Computed values

When the (11-20) face of lanthanum nickel germanide La2Ni3Ge (#187) (film thickness 8.2 Å) is calculated with r2SCAN+rVV10, the computed band gap is 0.0 eV.

We ran r2SCAN+rVV10 on In_Y[0] (site 2 of 2) in YIn3 intermetallic (#12) (36-site supercell, μ_In at the In-rich limit) and found that its formation energy is 0.5 eV.

When a (001) film of IrPt (about 8 Å thick, with Rh for the outermost Ir) is calculated with HISS, the density of states within about 0.2 eV of the Fermi level is 0.695 states/eV per atom.

When the (100) face of Ta4Ir intermetallic (#87) (film thickness 3.6 Å) is calculated with PBEsol, the computed band gap is 0.0 eV.

We ran AM05 on the scandium carbide Sc4C3 (#220) (remark: doubtful: the gap is so narrow that the bands may be inverted) and found that its hole mass (harmonic mean over directions) is 0.116 m_e.

When stannite CdCu2GeS4 is calculated with HSE06, the median energy of the optical transitions is 6.160 eV.

We ran LDA on V_Au[0] in CoAuAgSn2 intermetallic (#156) (30-atom supercell) (remark: doubtful) and found that its net spin moment of the cell is 0.015 μB.

We ran r2SCAN on V_In[0] in Cu7In intermetallic (#225) (32-atom supercell) and found that its mean outward shift of the defect site's first shell of neighbours is -0.104 Å and its largest shift of a host atom is 0.104 Å.